LiAg$_3$Te$_2$ (lithium silver telluride) in C2/m / DFT-r2SCAN / NN Ag–Te separation: 2.75 Å / NN Li–Te separation: 2.91 Å
La2Mg17 in R-3m / DFT-r2SCAN / shortest Mg–Mg distance: 2.96 Å / NN La–Mg separation: 3.57 Å
TaRuSi (tantalum ruthenium silicide) in Ima2 / DFT-r2SCAN / NN Ru–Si separation: 2.44 Å / NN Ta–Si separation: 2.56 Å
Y$_2$Ni$_3$P$_4$ (yttrium nickel phosphide) in P$\bar{4}$m2 / DFT-r2SCAN / NN Ni–P separation: 2.23 Å / NN Y–Ni separation: 2.91 Å
CuZnGa6 in C2/m / DFT-r2SCAN / NN Cu–Ga separation: 2.53 Å / shortest Ga–Ga distance: 2.55 Å / NN Zn–Ga separation: 2.56 Å
CeErTe3 in Cmcm / r²SCAN+rVV10 / NN Er–Te separation: 2.95 Å / NN Ce–Te separation: 3.16 Å
C$_6$H$_{10}$N$_{18}$O$_2$ in P$\bar{1}$ / r²SCAN+rVV10 / NN H–N separation: 1.01 Å / NN O–N separation: 1.29 Å / NN C–N separation: 1.31 Å / shortest N–N distance: 1.31 Å
Na$_3$PuTi$_2$S$_6$ (sodium plutonium titanium sulfide) in C2/m / DFT-r2SCAN / NN Ti–S separation: 2.53 Å / NN Na–S separation: 2.74 Å / NN Pu–S separation: 2.74 Å
MgCo$_4$P$_2$ (magnesium cobalt phosphide) in P4$_2$/mnm / DFT-r2SCAN / NN Co–P separation: 2.21 Å / NN Mg–P separation: 2.60 Å
Gd-Mg-Cu-Al compound Gd$_3$Mg$_3$CuAl$_2$ in P$\bar{6}$2m / DFT-r2SCAN / NN Mg–Cu separation: 2.83 Å / NN Mg–Al separation: 2.89 Å / NN Gd–Cu separation: 3.03 Å
Ba-Y-Ag compound BaYAg$_{10}$ in Pmmm / DFT-r2SCAN / shortest Ag–Ag distance: 2.76 Å / NN Y–Ag separation: 3.12 Å / NN Ba–Ag separation: 3.36 Å
W-Rh-Ga compound W$_2$Rh$_9$Ga in P4/mmm / DFT-r2SCAN / NN W–Rh separation: 2.62 Å / shortest Rh–Rh distance: 2.69 Å / NN Rh–Ga separation: 2.71 Å
VAu3 in P4/nmm / DFT-r2SCAN / NN V–Au separation: 2.71 Å / shortest Au–Au distance: 2.84 Å
RbNa$_2$Au$_3$As$_2$ (rubidium sodium gold arsenide) in R$\bar{3}$m / r²SCAN+rVV10 / NN Au–As separation: 2.52 Å / NN Na–As separation: 3.05 Å / NN Rb–As separation: 3.64 Å
Ba2UTiTe7 in Pnma / r²SCAN+rVV10 / NN Ti–Te separation: 2.80 Å / shortest Te–Te distance: 3.08 Å / NN U–Te separation: 3.13 Å / NN Ba–Te separation: 3.55 Å
Sn$_3$AsTeSe in P2$_1$/m / r²SCAN+rVV10 / NN Sn–Se separation: 2.80 Å / NN Sn–As separation: 2.87 Å / NN Sn–Te separation: 3.12 Å